compound  space group  case  theory  remark  result  experimental value
θ-aluminum oxide  -  (100) surface plane, 17.2 Å thick film  PBEsol  -  E$_{vac}$ − E$_{VBM}$ 6.86 eV  -
IrAl  No. 156  neutral Al vacancy (site 3 of 4), biaxially strained by -3% in the (0001) plane, supercell of 32 atoms, iridium-rich  PBE  -  defect formation energy 0.45 eV  -
ordered Sc$_{0.25}$In$_{0.25}$Al$_{0.5}$N  No. 156  neutral antisite Sc on the Al sublattice (site 2 of 2), supercell size: 32 atoms, reference: pure elements  r2SCAN  -  defect formation energy -0.85 eV  -
ordered Sc$_{0.6}$Al$_{0.4}$N  No. 71  (010) surface plane, 6.6 Å thick film  r2SCAN  -  calculated band gap 1.36 eV  -
ordered Na$_{2}$Si$_{0.5}$Ge$_{0.5}$O$_{3}$  No. 8  -  SevenNet-l3i5 (machine-learned potential)  -  formation energy from the elements -2.08 eV/atom  -
cubic BTO  No. 221  -  PET-OMAD-S+D3(BJ) (machine-learned potential)  -  B$_{0}$ 178 GPa  bulk modulus 200 GPa (cubic perovskite)
ordered In$_{0.5}$Al$_{0.5}$P$_{0.5}$As$_{0.5}$  No. 156  (11$\bar{2}$0) surface plane, 10.3 Å thick film  LDA  doubtful: it includes the strain energy of another functional's geometry  γ$_{surf}$ 0.65 J m⁻²  -
γ-indium monoselenide  -  sheet, number of layers: 3  HSE06@PBE  -  calculated smallest valence-to-conduction band gap at the same k-point 1.393 eV  bulk InSe (rhombohedral, R3m): smallest direct gap 1.35 eV